Calculated properties

formula, symmetry, theory, result
hexagonal Ti3SnN2(20-21) surface, P63/mmc, r²SCAN, E_surf 1.4 J/m2
Fe3Rh2Ga, Immm, r²SCAN, E_f -0.3 eV atom⁻¹